| Compound | Symmetry | Functional | Real part of the dielectric function at 633 nm | Absorptive part ε_2 of the complex permittivity for 633 nm light |
|---|---|---|---|---|
| tetragonal NbCoGa₅ | P4/mmm, No. 123 | DFT (r2SCAN) | 1.7 | 20 |
| tetragonal Pd₂CuBi | P4/mmm, No. 123 | DFT (r2SCAN) | -9.8 | 21 |
| tetragonal Ti₆NbZn | P4/mmm, No. 123 | DFT (r2SCAN) | -4.7 | 18 |
| tetragonal Sc₅SiS₄ | I4/m, No. 87 | DFT (r2SCAN) | 4.3 | 5.7 |
| tetragonal Sr₂Rh₄AuSn₃ | P4̄m2, No. 115 | DFT (r2SCAN) | -4.9 | 16 |
| orthorhombic ScHf₃Ir₄ | Pmmm, No. 47 | DFT (r2SCAN) | 2.1 | 21 |
| orthorhombic Sc₆Ni₅Sn | Cmmm, No. 65 | DFT (r2SCAN) | 3.6 | 9.3 |
| orthorhombic YPtAl | Pnma, No. 62 | DFT (r2SCAN) | -2.5 | 14 |